Q: What does r2SCAN+rVV10 give for H2O adsorbed on a full inhibitor layer of HCOOH (bound by HCOOH + OH* → CHO2* + H2O; 6.7 per nm²) on amorphous HfO2 with 6.7×10¹⁴ OH/cm² (1.19 nm² cell) (remark: one patch of a glass that a learned potential made)?
A: The shortest distance from the molecule's O to the surface's Hf is 2.39 Å, the shortest distance from the molecule's H to the surface's O is 2.05 Å and the net Bader charge of the adsorbed molecule is 0.04 e.